Ti2ZrSe2Te4 (P3m1), (0001) biaxial strain, ε = -0.8%
functional: r2SCAN+SOC
average DOS within approximately ±0.2 eV of the Fermi level: 0.486 states/eV per atom

Ni3AuIn2 (P6/mmm), -2.4% biaxial strain in the (0001) plane, other dimensions held
functional: r2SCAN
average DOS within approximately ±0.2 eV of the Fermi level: 0.745 states/eV per atom
energy difference ΔE with respect to the unstrained lattice: 20.43 meV atom⁻¹
average in-plane stress (tensile positive): -8.712 GPa

D022 NbAl3 (I4/mmm), +2% biaxial strain in the (110) plane
functional: PBEsol
average DOS within approximately ±0.2 eV of the Fermi level: 0.170 states/eV per atom
avg. Fermi velocity vF: 2.861 10⁵ m/s
energy difference ΔE with respect to the unstrained lattice: 12.68 meV atom⁻¹
average in-plane stress (tensile positive): 6.217 GPa

Zr6Ge2N (P-31m)
functional: r2SCAN
average DOS within approximately ±0.2 eV of the Fermi level: 0.723 states/eV per atom

HoSH (P-6m2), constrained to the HoSeH lattice
functional: r2SCAN
average DOS within approximately ±0.2 eV of the Fermi level: 1.767 states/eV per atom
avg. Fermi velocity vF: 0.451 10⁵ m/s
electron spin polarization in an energy window around EF: -95.54 %
maximum local spin moment: 3.824 μ_B

AgAu2InSb2 (P-4m2)
functional: TM
average DOS within approximately ±0.2 eV of the Fermi level: 0.326 states/eV per atom

W2RuPd2Si4 (P3m1), constrained to the W2RuNi2Si4 lattice
functional: PBEsol
average DOS within approximately ±0.2 eV of the Fermi level: 0.413 states/eV per atom
arithmetic mean of the Voigt and Reuss shear moduli: 53.95 GPa
E_VRH: 152.5 GPa
single-crystal elastic constant C11: 364.3 GPa
single-crystal elastic constant C12: 253.7 GPa
single-crystal elastic constant C13: 254.3 GPa

Ti2MnNi2CoAl2 (P-4m2), constrained to the Ti2MnRh2CoAl2 lattice
functional: HSE06
average DOS within approximately ±0.2 eV of the Fermi level: 0.371 states/eV per atom

L12 VCo3, (111) biaxial strain, ε = +2%
functional: PBEsol
average DOS within approximately ±0.2 eV of the Fermi level: 0.924 states/eV per atom
avg. Fermi velocity vF: 2.611 10⁵ m/s
energy difference ΔE with respect to the unstrained lattice: 15.41 meV atom⁻¹
average in-plane stress (tensile positive): 11.53 GPa

Y4AlBi5 (I4/m)
functional: BEEF-vdW
average DOS within approximately ±0.2 eV of the Fermi level: 0.406 states/eV per atom

ordered Ga0.25Sc0.25In0.5N (I-4m2)
functional: LDA
average DOS within approximately ±0.2 eV of the Fermi level: 0.045 states/eV per atom

Y2RuZnC (P4/mmm), (100) biaxial strain, ε = +2%
functional: PBEsol
average DOS within approximately ±0.2 eV of the Fermi level: 0.324 states/eV per atom
energy difference ΔE with respect to the unstrained lattice: 15.35 meV atom⁻¹
average in-plane stress (tensile positive): 6.379 GPa

CoRh (Pnma)
functional: r2SCAN+rVV10
average DOS within approximately ±0.2 eV of the Fermi level: 0.766 states/eV per atom
electron spin polarization in an energy window around EF: -51.96 %
maximum local spin moment: 2.122 μ_B

In2AlAs2Sb (P-3m1), constrained to the In2AlP2Sb lattice
functional: r2SCAN
average DOS within approximately ±0.2 eV of the Fermi level: 0.373 states/eV per atom

BiTaS4 (C2/m)
functional: LAK
average DOS within approximately ±0.2 eV of the Fermi level: 0.072 states/eV per atom

Ba2Ga3Al4Ge (P-4m2), (001) biaxial strain, ε = +3%
functional: HSE03
average DOS within approximately ±0.2 eV of the Fermi level: 0.232 states/eV per atom
average in-plane stress (tensile positive): 2.896 GPa